DFT results

When Pt2Si (I4/mmm) is calculated with DFT-LDA, the density of states within about 0.2 eV of the Fermi level is 0.244 states/eV per atom and the mean Fermi velocity is 10.77 10⁵ m/s.
When hexagonal VGe2 (P6222) is calculated with DFT-LDA, the density of states within about 0.2 eV of the Fermi level is 0.617 states/eV per atom.
We ran r2SCAN+SOC on tetragonal RuPt3 (P4/mmm) and found that its density of states within about 0.2 eV of the Fermi level is 1.185 states/eV per atom and its mean Fermi velocity is 3.546 10⁵ m/s.
We ran vdW-DF-C09 on BaGa4Si3 (P4/mmm) and found that its density of states within about 0.2 eV of the Fermi level is 0.312 states/eV per atom.
When cubic Ni3Sb (Pm-3m) is calculated with OFR2, the density of states within about 0.2 eV of the Fermi level is 0.893 states/eV per atom and the mean Fermi velocity is 2.726 10⁵ m/s.
We ran LDA (VWN) on Sn3S (R-3c) and found that its density of states within about 0.2 eV of the Fermi level is 0.521 states/eV per atom.
When tetragonal Co4PdPt3 (I4/mmm) is calculated with DFT-LDA, the density of states within about 0.2 eV of the Fermi level is 1.233 states/eV per atom, the spin polarisation near the Fermi level is -63.60 % and the largest spin moment on one atom is 1.797 μB.
When Cu3Au-type NbIr3 (+1% uniaxial strain along [110]) is calculated with r2SCAN+D3(BJ)-ATM, the density of states within about 0.2 eV of the Fermi level is 0.347 states/eV per atom, the mean Fermi velocity is 6.563 10⁵ m/s, the energy relative to the unstrained cell is 2.586 meV/atom and the uniaxial stress, positive in tension is 5.514 GPa.